Simulation summary

a-SiO2 slab with 4.1 surface OH per nm², reaction Ru(PhEt)(Et-chd) → Ru(PhEt)* + Et-chd (Ru(PhEt)(Et-chd) = (1-ethyl-1,4-cyclohexadiene)(ethylbenzene)ruthenium) at a full inhibitor layer of (dimethylamino)trimethylsilane (bound by SiMe3(NMe2) + H* → SiC3H9* + C2H7N; 2.8 per nm²), less one molecule per cell,, 1.45 nm² slab cell, gas phase at 10 Pa by transition-state theory on HSE06-D3(BJ)//r2SCAN+rVV10 (remark: not checked against measurements; from a constrained structure, not a true saddle; one patch of a glass that a learned potential made; the constraint may raise the top; the slab has a lower form; the true top may be higher; with estimated vibrations) => log10 of the first-order rate constant for reaction of the adsorbed species, in s⁻¹, at 250 °C -13.4
a-HfO2 slab with 6.7 surface OH per nm², reaction GeCl4 → GeCl3* + Cl*, 1.19 nm² slab cell, gas phase at 10 Pa by transition-state theory on rev-vdW-DF2//r2SCAN+rVV10 (remark: this method missed its lab check on sticking probabilities; a higher saddle may lie on the way; a lower path may exist; one patch of a glass that a learned potential made; with estimated vibrations) => log10 of the first-order rate constant for reaction of the adsorbed species, in s⁻¹, at 250 °C 6.8
bare W(110), reaction Hf(NMe2)4 → Hf(NMe2)3* + NMe2* (Hf(NMe2)4 = tetrakis(dimethylamido)hafnium) at a full inhibitor layer of hexanethiol (bound by HexSH → C6H13S* + ½ H2; 6.1 per nm²), 1.48 nm² cell, gas at 10 Pa by transition-state theory on rev-vdW-DF2//r2SCAN+rVV10 (remark: not checked against measurements; from a constrained structure, not a true saddle; the inhibitors move aside, over an unknown barrier; with estimated vibrations) => log10 of the first-order rate constant for reaction of the adsorbed species, in s⁻¹, at 250 °C -119.8
clean Ru(0001), reaction Ru(tmm)(CO)3 → C7H5O3Ru* + H* (by C-H scission; Ru(tmm)(CO)3 = tricarbonyl(trimethylenemethane)ruthenium) at a full inhibitor layer of butanoic acid (bound by nPrCOOH → C4H7O2* + ½ H2; 6.3 per nm²), 1.57 nm² slab cell, gas phase at 10 Pa by transition-state theory on rev-vdW-DF2//r2SCAN+rVV10 (remark: not checked against measurements; from a constrained structure, not a true saddle; the inhibitors move aside, over an unknown barrier; with estimated vibrations) => log10 of the first-order rate constant for reaction of the adsorbed species, in s⁻¹, at 250 °C -57.6